{"compound": "Ir (fcc) Σ=3 symmetric tilt GB, GB plane (111), rotation axis [1-10]", "method": "RPBE", "remark": "not checked against measurements", "work of separation into two free surfaces [J/m²]": 4.03}
{"compound": "Σ59 (7-13)[11-2] symmetric tilt grain boundary in diamond-cubic Si", "method": "r2SCAN meta-GGA", "remark": "not checked against measurements", "work of separation into two free surfaces [J/m²]": 2.56}
{"compound": "Σ81 (778)[1-10] symmetric tilt grain boundary in bcc Mo", "method": "GGA-PBEsol", "remark": "not checked against measurements", "work of separation into two free surfaces [J/m²]": 4.69}
{"compound": "Si-terminated fluorite CoSi2(111) joined to a like-terminated fluorite CoSi2(111) slab through 3.3 × 10¹⁴ atoms cm⁻² of nitrogen", "system": "listed from the bottom up, close-packed rows parallel, the two leads aligned", "method": "r2SCAN meta-GGA", "remark": "this method missed its lab check; an idealized interface; a lower structure may exist", "minimum work of separation [J/m²]": 3.09}
{"compound": "Σ5 (430)/(100)[001] asymmetric tilt grain boundary in fluorite NiSi2", "method": "GGA-PBEsol", "remark": "not checked against measurements", "work of separation into two free surfaces [J/m²]": 2.15}
{"compound": "Σ13(320) symmetric tilt grain boundary about the [001] axis in fcc silver", "method": "RPBE", "remark": "not checked against measurements", "work of separation into two free surfaces [J/m²]": 1.01}
{"compound": "Σ49 (853)[-111] symmetric tilt grain boundary in fcc Al", "method": "RPBE", "remark": "not checked against measurements", "work of separation into two free surfaces [J/m²]": 1.27}
{"compound": "Σ5 (001) twist grain boundary in CsCl-type RuAl", "method": "r2SCAN meta-GGA", "remark": "not checked against measurements; a lower structure may exist; the work of separation may be too high", "work of separation into two free surfaces [J/m²]": 3.80}
{"compound": "Σ3 [1-10] tilt ATGB in fcc Rh with (44-5) and (-2-27) terminating planes", "method": "GGA-PBEsol", "remark": "not checked against measurements", "work of separation into two free surfaces [J/m²]": 4.21}
{"compound": "the (31-43) twin boundary in hcp Re", "method": "GGA-PBEsol", "remark": "not checked against measurements", "work of separation into two free surfaces [J/m²]": 5.96}
{"compound": "the Σ59 (553)[1-10] symmetric tilt grain boundary in rock-salt TiC", "method": "GGA-PBEsol", "remark": "not checked against measurements", "work of separation into two free surfaces [J/m²]": 5.44}
{"compound": "the Σ5 (310)[001] symmetric tilt grain boundary in fcc Cu", "method": "r2SCAN meta-GGA", "remark": "not checked against measurements", "work of separation into two free surfaces [J/m²]": 2.82}